Calculated properties

zircon-type YPO4, shear strain of +2.25% between the [100] and [001] directions by r²SCAN -> lowest q = 0 optical phonon frequency ν_opt (minus sign if imaginary) 115.7 1/cm
MgAg2GeS4 (No. 82) by PET-MAD-S 1.6 (machine-learned potential) -> lowest q = 0 optical phonon frequency ν_opt (minus sign if imaginary) 34.23 1/cm
Hg2SeTe (No. 160), constrained to the Cd2SeTe lattice by Stillinger-Weber (force field) -> lowest q = 0 optical phonon frequency ν_opt (minus sign if imaginary) 41.25 1/cm
CdPSe3, 2D sheet, strained +1% along both in-plane axes by PET-MAD-S 1.6+D3(BJ) (machine-learned potential) (remark: doubtful) -> lowest q = 0 optical phonon frequency ν_opt (minus sign if imaginary) 19.14 1/cm
Cu3Au-type Rh3Hf, under biaxial strain of -1.2% in the (001) plane by GGA-PBEsol -> lowest q = 0 optical phonon frequency ν_opt (minus sign if imaginary) 135.7 1/cm
NiCuAl2 (P4/mmm), -1% biaxial strain in the (100) plane by MACE-MPA-0 (machine-learned potential) -> lowest q = 0 optical phonon frequency ν_opt (minus sign if imaginary) 136.0 1/cm
Zr3Hf5N8 (No. 8) by PET-OMAD-S (machine-learned potential) -> lowest q = 0 optical phonon frequency ν_opt (minus sign if imaginary) 86.95 1/cm
IrTiSi2 (No. 47) by GGA-PBEsol -> lowest q = 0 optical phonon frequency ν_opt (minus sign if imaginary) 64.82 1/cm
rock-salt HfC, under biaxial strain of +1% in the (001) plane, other dimensions fixed by GGA-PBE -> lowest q = 0 optical phonon frequency ν_opt (minus sign if imaginary) 397.6 1/cm
ZrVCo4Si4 (No. 12) by PET-OMat-S (machine-learned potential) -> lowest q = 0 optical phonon frequency ν_opt (minus sign if imaginary) 98.33 1/cm
ZrCd2 (I4/mmm), -1.5% biaxial strain in the (001) plane by PET-OMAD-S (machine-learned potential) -> lowest q = 0 optical phonon frequency ν_opt (minus sign if imaginary) 99.51 1/cm
LaYNi2Se6 (P4/mmm) by PET-MAD-S 1.6 (machine-learned potential) -> lowest q = 0 optical phonon frequency ν_opt (minus sign if imaginary) -93.72 1/cm